Calculated properties

## trigonal S₃Se₃Sn₂Ti [P3m1, #156]
PBE+D3(BJ) results
calculated energy of the lowest unoccupied state relative to the highest occupied state: 0.197 eV
calculated maximum gap around the Fermi energy: 0.212 eV

## trigonal Cd₂HgS₂Se [P3m1, #156], Al-on-Cd substitution (AlCd) (next to 4 S), 1 in 8
LDA results
calculated energy of the lowest unoccupied state relative to the highest occupied state: 0.000 eV